According to HSE06, the V_O-Cu_Zn complex in wurtzite ZnO in P63mc (most favourable atomic arrangement for each defect charge) (remark: it may have changed its form; not checked against measurements) has an ε(+1/-1) − E_VBM at -2% biaxial (001) strain of 1.787 eV.